Calculated properties

1. WMo$_{2}$S$_{4}$Te$_{2}$ (Cm), ultrathin sheet, layer count 1: HSE06+D3 conduction band minimum below the vacuum level 3.6 eV
2. Mg2RhSi (P63/mmc): HSE03 calculated E$_{g}$ 0.0 eV
3. ordered KInI$_{0.5}$Br$_{2.5}$ (P1): GGA-PBEsol m$_{h}$* (harmonic average over directions) 0.768 m₀, mixing enthalpy with respect to R3 KInI$_{3}$ and R3 KInBr$_{3}$ 4.135 meV/atom
4. Sr$_{2}$CaAu (Pnma): GGA-PBEsol volume 36 Å³/atom
5. alpha-copper indium diselenide, Br$_{Se}$ defect, 1 out of 16: r²SCAN lattice parameter along the a axis 5.836 Å, unit-cell edge length c 11.78 Å, mean distance between the dopant and its 4 nearest neighbours 2.826 Å, ΔV$_{atom}$/V$_{atom}$ 2.036 %
6. NiCu$_{2}$Al (I$\bar{4}$m2), (100) surface, film thickness 3.6 Å: WC average DOS within approximately ±0.2 eV of the Fermi level 0.543 states/eV per atom
7. SrMgAg5 (I-4m2), neutral H interstitial, 28-atom cell, from the pure elements: GGA-PBEsol defect formation enthalpy ΔH$_{f}$ 0.1 eV
8. SnGeTe$_{3}$ (Ima2): HISS (remark: doubtful: it relaxed to a cell whose proportions differ from the given one's by over 8%) average DOS within approximately ±0.4 eV of the Fermi level 0.108 states/eV per atom
9. CaLa$_{2}$Pt$_{2}$ (P4/mbm): GGA-PBEsol heat of formation -0.9 eV/atom
10. Cd$_{3}$S$_{2}$Te (P6$_{3}$mc), (10$\bar{1}$0) surface, film thickness 11.1 Å: r²SCAN+rVV10 conduction band minimum below the vacuum level 4.3 eV
11. WCo2Ni (P4/mmm): r²SCAN average DOS within approximately ±0.4 eV of the Fermi level 0.808 states/eV per atom
12. BiSbSTeSe (Cm): DFT-LDA effective mass of electrons 0.42 m₀
13. SrBi$_{2}$O$_{6}$ (P$\bar{3}$1m), Nb$_{Bi}$ defect, doped with 25% niobium: TASK optical absorption threshold at 10 per micron 3.109 eV, optical reflectance for 589 nm light 13.24 %, n at 589 nm 2.144, imaginary part of the refractive index at 589 nm 0.000, n at 193 nm 1.959, imaginary part of the refractive index at 193 nm 0.633
14. Ag4Cu (P4/nmm), (100) surface, 8.6 Å film: GGA-PBEsol nearest-neighbor distance averaged over all atoms 2.658 Å, height difference between the highest and lowest nuclei in the film 7.309 Å, minimum nearest-neighbour distance 2.437 Å
15. K$_{2}$AuSb (Cmcm), Cd$_{Au}$ defect, 1 out of 8: PET-MAD-S 1.6 (machine-learned potential) ΔE$_{sub}$ 0.4 eV
16. SnTe3 (P4/mmm), (110) surface, 12.6 Å film: r²SCAN+rVV10 (remark: doubtful) average DOS within approximately ±0.2 eV of the Fermi level 0.412 states/eV per atom